Simulation summary

Compound; Case; Method; Remark; Al segregation energy with respect to the middle of the slab (negative values favor segregation) [eV per Al]
free-standing (001) slab of monoclinic (P21/c) HfO2 with 6 cation layers; 2×1 cell, bare, doped with 1 Al for Hf and 1 interstitial H per 53 Å² cell, dopants in the second cation layer; LDA on r2SCAN+rVV10 geometries; the same calculation in r2SCAN+rVV10 missed its lab check; -0.373